First-principles data

Q: What does LAK on r2SCAN geometries give for an In atom (neighbours O at 2.06, 2.11, 2.17, 2.19 and 2.25 Å; nearest metal Zn at 2.99 Å; 4.74 Å from the defect) at an O vacancy (charge +1; the missing O was bonded to 2 In and 1 Ga; nearest metals Ga at 1.8 Å, In at 2.3 Å, In at 2.6 Å, Zn at 2.7 Å and Ga at 3.1 Å) in low-density amorphous InGaZnO4 (4.75 g/cm³) (remark: a learned potential made the glass; this form is never the stable one in HSE06)?
A: The net s spin on the atom (in its PAW sphere) is 0.002 electrons, the net p spin on the atom (in its PAW sphere) is 0.002 electrons and the net d spin on the atom (in its PAW sphere) is 0.000 electrons.